| formula | space group | functional | width of the hyperbolic region [eV] | average imaginary part of the interband relative permittivity (800–2500 nm) |
|---|---|---|---|---|
| Mg5In5Sn2 | C2/m | r2SCAN | 0.00 | 68 |
| ScHf2Rh3 | P4/mmm | r2SCAN | 0.00 | 17 |
| Ta2PdPt | Cmmm | r2SCAN | 0.00 | 34 |
| La2IrPdC | P4/mmm | r2SCAN | 0.00 | 14 |
| TiMo3 | P21/m | r2SCAN | 0.00 | 57 |
| Sr2Pt2GaAl | Ibam | r2SCAN | 0.66 | 20 |
| Pt3Sb2 | P-3m1 | r2SCAN | 0.00 | 40 |
| Y2PdPt | Pmc21 | r2SCAN | 0.00 | 33 |
| Ca3Ag2Ga9 | Immm | r2SCAN | 0.00 | 38 |
| Ta3Nb2W | P21/m | r2SCAN | 0.00 | 25 |
| Hf2NbN3 | C2/m | r2SCAN | 0.00 | 38 |
| Y2IrPtAl4 | Amm2 | r2SCAN | 0.00 | 25 |
| Y2MgPt4Al3 | P-4m2 | r2SCAN | 0.00 | 40 |
| Ba2Pd3GaSn4 | P-4m2 | r2SCAN | 0.00 | 36 |
| YAg5 | C2/m | r2SCAN | 0.00 | 32 |
| YScB12 | P4/mmm | r2SCAN | 0.00 | 5.9 |
| BaPd4Ga8 | I4/mmm | r2SCAN | 0.00 | 46 |
| Ag7SeS2F2 | Imm2 | r2SCAN | 0.11 | 5.3 |
| Sr2Ca2Ag15 | R-3m | r2SCAN | 0.00 | 36 |
| LaCuZn2 | Cmcm | r2SCAN | 0.00 | 42 |
| Mg2Ni3Si2 | Pmma | r2SCAN | 0.00 | 35 |
| NbMo5 | Cmmm | r2SCAN | 0.00 | 28 |
| MgAuZnGa | R3m | r2SCAN | 0.00 | 24 |
| Ba2IrPd3Sn4 | P-4m2 | r2SCAN | 0.00 | 36 |